{"compound": "SrCdB2O5", "space_group": "C2/c, monoclinic", "method": "DFT (r2SCAN)", "average on-site harmonic force constant for strontium [N/m]": 120, "average on-site harmonic force constant for cadmium [N/m]": 141, "average on-site harmonic force constant for boron [N/m]": 615, "average on-site harmonic force constant for oxygen [N/m]": 330}
{"compound": "Sr2Sn", "space_group": "Pnma, orthorhombic", "method": "DFT (r2SCAN)", "pressure coefficient dω/dp of the highest optical phonon [cm-1/GPa]": 6.5, "−d ln ω_max/d ln V": 1.20, "γ_min for phonon modes with ω ≥ 50 cm-1": 0.3, "B_0 [GPa]": 26}
{"compound": "LaAgO3", "space_group": "Pbcm, orthorhombic", "system": "calculated at 600 K", "method": "DFT (r2SCAN)", "third-order anharmonic force in classically sampled thermal configurations as a percent of the harmonic force": 22, "% of heat-carrying phonon scattering from 4ph processes": 7, "percentage of lattice thermal conductivity from wave-like tunnelling": 10}
{"compound": "Sb2Se3 (diantimony triselenide)", "space_group": "Fdd2, orthorhombic", "system": "electron transport", "method": "HSE06+SOC", "thermoelectric power at 300 K and a carrier density of 1e+18 cm⁻³ [μV K⁻¹]": -306, "thermoelectric power at 300 K and a carrier density of 1e+19 cm⁻³ [μV K⁻¹]": -137, "thermoelectric power at 300 K and a carrier density of 1e+20 cm⁻³ [μV K⁻¹]": -82, "thermoelectric power at 300 K and a carrier density of 1e+21 cm⁻³ [μV K⁻¹]": -32}
{"compound": "Cs3SiF7", "space_group": "P4/mbm", "method": "DFT (r2SCAN)", "average on-site harmonic force constant for cesium [N/m]": 36, "average on-site harmonic force constant for silicon [N/m]": 622, "average on-site harmonic force constant for fluorine [N/m]": 148}
{"compound": "Sr2Mg17", "space_group": "P63/mmc, hexagonal", "method": "DFT (r2SCAN)", "u_rms of Sr along c at 298 K [Å]": 0.132, "Sr RMS displacement ⊥ c at 298 K [Å]": 0.113, "u_rms of Mg along c at 298 K [Å]": 0.120, "Mg RMS displacement ⊥ c at 298 K [Å]": 0.126}
{"compound": "SrBi2HfO6", "space_group": "R3", "method": "DFT (r2SCAN)", "highest infrared-active longitudinal optical mode frequency [1/cm]": 634}
{"compound": "La2Cu2O5", "space_group": "Pbam, orthorhombic", "method": "DFT (r2SCAN)", "net spin moment [μB per atom]": 0.00}
{"compound": "Sm4O4Se3", "space_group": "Amm2, orthorhombic", "system": "electron transport", "method": "hybrid DFT (HSE06)", "thermoelectric power at 900 K and a carrier density of 1e+18 cm⁻³ [μV K⁻¹]": -632, "thermoelectric power at 900 K and a carrier density of 1e+19 cm⁻³ [μV K⁻¹]": -434, "thermoelectric power at 900 K and a carrier density of 1e+20 cm⁻³ [μV K⁻¹]": -244, "thermoelectric power at 900 K and a carrier density of 1e+21 cm⁻³ [μV K⁻¹]": -83}
{"compound": "AgCd2GaS4", "space_group": "I-42m", "system": "at 300 K", "method": "DFT (r2SCAN)", "median MFP of heat-carrying phonons [nm]": 69, "κ-weighted median phonon speed [km/s]": 1.9, "median phonon scattering time for heat-carrying modes [ps]": 31}
{"compound": "orthorhombic CaCl2", "space_group": "Pnnm", "system": "at 300 K", "method": "r2SCAN+rVV10", "frequency ω at which the normalized cumulative κ_L of 100 nm grains reaches 50% [1/cm]": 79, "frequency ω at which the normalized cumulative κ_L of 100 nm grains reaches 90% [1/cm]": 210}
{"compound": "V2WO8", "space_group": "Cm, monoclinic", "system": "holes in the valence band", "method": "HSE06+SOC", "thermoelectric power at 600 K and a carrier density of 1e+18 cm⁻³ [μV K⁻¹]": 742, "thermoelectric power at 600 K and a carrier density of 1e+19 cm⁻³ [μV K⁻¹]": 544, "thermoelectric power at 600 K and a carrier density of 1e+20 cm⁻³ [μV K⁻¹]": 348, "thermoelectric power at 600 K and a carrier density of 1e+21 cm⁻³ [μV K⁻¹]": 171}
{"compound": "Mg2TeSe", "space_group": "P3m1", "method": "r2SCAN+rVV10 and r2SCAN", "C11 [GPa]": 64.6, "C12 [GPa]": 35.8, "C13 [GPa]": 30.3, "C33 [GPa]": 68.5, "C44 [GPa]": 12.7, "C14 [GPa]": -1.0}
{"compound": "GaAlS3", "space_group": "Cc, monoclinic", "method": "DFT (r2SCAN)", "index of refraction (polarization at polar angle 62° from z, azimuth 0° from x)": 2.195, "refractive index for light polarized along the b axis": 2.221, "index of refraction (polarization at polar angle 28° from z, azimuth 180° from x)": 2.256}
{"compound": "CaCuIn2", "space_group": "Cmcm, orthorhombic", "method": "DFT (r2SCAN)", "resistivity at 300 K with current parallel to a [μΩ·cm]": 13, "b-axis resistivity at 300 K [μΩ·cm]": 16, "electrical resistivity along the c axis at 300 K [μΩ·cm]": 16}
{"compound": "Cs2Te5", "space_group": "Cmcm, orthorhombic", "system": "calculated at 300 K", "method": "r2SCAN+rVV10", "lattice thermal conductivity [W/m-K]": 0.64, "isotope-pure lattice thermal conductivity (LTC) [W/m-K]": 0.65, "lattice thermal conductivity at a crystallite size of 100 nm [W/m-K]": 0.56, "lattice heat diffusivity [mm²/s]": 0.66, "volumetric heat capacity at constant volume [MJ/(m³ K)]": 0.98, "heat-capacity-weighted mean anharmonic linewidth relative to frequency (%)": 4.0}
{"compound": "MnOF", "space_group": "C2/m", "method": "r2SCAN+U and HSE06", "strongest IR peak position [1/cm]": 643, "IR intensity of the most intense mode [km/mol]": 944, "summed IR intensity ΣI_IR [km/mol]": 2007, "highest infrared-active longitudinal optical mode frequency [1/cm]": 839}
{"compound": "Ba4InSbO8", "space_group": "Cmmm", "method": "hybrid DFT (HSE06)", "ion-clamped dielectric constant": 3.79, "refractive index": 1.95, "optical birefringence": 0.033, "normal-incidence reflectance below the band gap": 0.103, "electronic part of the polarisability (α_el) [Å³ per formula unit]": 26.7}
{"compound": "CoPS (cobalt phosphosulphide)", "space_group": "Pbca, orthorhombic", "method": "r2SCAN+SOC", "remark": "The undoped crystal's own electrons and holes change the coefficient by 10 μV/K or more up to 10¹⁸ per cm³ at 900 K, and the second set's often at heavier doping and lower temperature too. Those values hang on the gap, and on giving electrons and holes the same relaxation time. r2SCAN usually makes a gap too narrow. HSE06 gives these bands a gap of 1.88 eV", "undoped electrical conductivity over relaxation time along the a axis at 600 K [×10¹⁸ per Ω m s]": 5.7e-05, "undoped electrical conductivity over relaxation time along the a axis at 900 K [×10¹⁸ per Ω m s]": 0.0058, "ratio of b-axis electrical conductivity to relaxation time at 600 K without doping [×10¹⁸ per Ω m s]": 0.00015, "ratio of b-axis electrical conductivity to relaxation time at 900 K without doping [×10¹⁸ per Ω m s]": 0.013, "undoped conductivity σ along lattice vector c divided by scattering time τ at 600 K [×10¹⁸ per Ω m s]": 7.1e-05, "undoped conductivity σ along lattice vector c divided by scattering time τ at 900 K [×10¹⁸ per Ω m s]": 0.0072}
{"compound": "CaTiSi2O7", "space_group": "C2, monoclinic", "system": "holes in the valence band", "method": "r2SCAN+SOC", "thermoelectric power at 900 K and a carrier density of 1e+18 cm⁻³ [μV K⁻¹]": 814, "thermoelectric power at 900 K and a carrier density of 1e+19 cm⁻³ [μV K⁻¹]": 616, "thermoelectric power at 900 K and a carrier density of 1e+20 cm⁻³ [μV K⁻¹]": 418, "thermoelectric power at 900 K and a carrier density of 1e+21 cm⁻³ [μV K⁻¹]": 224}
{"compound": "BaY2Se4", "space_group": "Pnma, orthorhombic", "system": "calculated at 300 K", "method": "r2SCAN+rVV10", "frequency ω at which the normalized cumulative κ_L of 100 nm grains reaches 50% [1/cm]": 57, "frequency ω at which the normalized cumulative κ_L of 100 nm grains reaches 90% [1/cm]": 127}
{"compound": "AgGaGeS4 (silver gallium germanium sulfide)", "space_group": "I-4, tetragonal", "method": "DFT (r2SCAN)", "average on-site harmonic force constant for silver [N/m]": 48, "average on-site harmonic force constant for gallium [N/m]": 178, "average on-site harmonic force constant for germanium [N/m]": 254, "average on-site harmonic force constant for sulfur [N/m]": 149}
{"compound": "Ca2AlSbO6", "space_group": "P21/c", "system": "electrons", "method": "r2SCAN+SOC", "thermoelectric power at 300 K and a carrier density of 1e+18 cm⁻³ [μV K⁻¹]": -410, "thermoelectric power at 300 K and a carrier density of 1e+19 cm⁻³ [μV K⁻¹]": -219, "thermoelectric power at 300 K and a carrier density of 1e+20 cm⁻³ [μV K⁻¹]": -72}
{"compound": "Zn2SnSiAs4", "space_group": "I-4", "method": "HSE06+SOC", "Seebeck coefficient along a at zero doping and T = 900 K [μV K⁻¹]": -423, "intrinsic c-axis thermopower at 900 K [μV K⁻¹]": -280}